We ran DFT-r2SCAN on Sr₃Sb₂O₆ (#148) and found that its modulus of rigidity is 36 GPa and its Young modulus is 93 GPa.
We ran DFT-r2SCAN on gallium zirconium chloride (GaZrCl) (#129) and found that its modulus of rigidity is 29 GPa and its Young modulus is 70 GPa.
We ran r2SCAN+U on lithium lead tungsten oxide (Li₂PbW₃O₁₂) (#15) and found that its modulus of rigidity is 34 GPa and its Young modulus is 86 GPa.
When cobalt rhodium zinc telluride (CoRhZnTe) (#115) is calculated with DFT-r2SCAN, the modulus of rigidity is 23 GPa and the Young modulus is 57 GPa.
When cesium molybdenum sulfide (CsMo₆S₁₂) (#2) is calculated with DFT-r2SCAN, the modulus of rigidity is 15 GPa and the Young modulus is 39 GPa.
We ran r2SCAN+rVV10 on tantalum sulfide (Ta₃S₂) (#139) and found that its modulus of rigidity is 64 GPa and its Young modulus is 151 GPa.
We ran r2SCAN+rVV10 on CsRbNi₉In₁₁ intermetallic (#160) and found that its modulus of rigidity is 29 GPa and its Young modulus is 71 GPa.
When Ti2V2GaAlC2 (P-6m2) is calculated with DFT-r2SCAN, the modulus of rigidity is 123 GPa and the Young modulus is 297 GPa.
When radium tantalum oxide (RaTaO₃) (#221) is calculated with r2SCAN+rVV10, the modulus of rigidity is 107 GPa and the Young modulus is 272 GPa.
We ran r2SCAN+rVV10 on Y₂In₁₂Sn₁₀PTe₂₃ (#44) and found that its modulus of rigidity is 18 GPa and its Young modulus is 48 GPa.
In the lab, ZnO (P63mc) shows a shear modulus of 46.3 GPa (wurtzite, single crystal, 298 K, Hill average from single-crystal constants, ultrasonic pulse) and a Young's modulus of 123 GPa. When wurtzite ZnO (P63mc) is calculated with r2SCAN+rVV10, the modulus of rigidity is 40 GPa and the Young modulus is 111 GPa.
When Hf₂Al₄Si₂C₇ (#166) is calculated with DFT-r2SCAN, the modulus of rigidity is 149 GPa and the Young modulus is 358 GPa.
We ran DFT-PBEsol on Hf₂TiTa₅Au₂ intermetallic (#51) and found that its modulus of rigidity is 58 GPa and its Young modulus is 157 GPa.
We ran DFT-r2SCAN on YbSiN₂ (#122) and found that its modulus of rigidity is 72 GPa and its Young modulus is 187 GPa.
When uranium tungsten carbide (UWC₂) (#62) is calculated with DFT-r2SCAN, the modulus of rigidity is 154 GPa and the Young modulus is 384 GPa.
When V2WAu2C2 (P63/mmc) is calculated with DFT-r2SCAN, the modulus of rigidity is 85 GPa and the Young modulus is 225 GPa.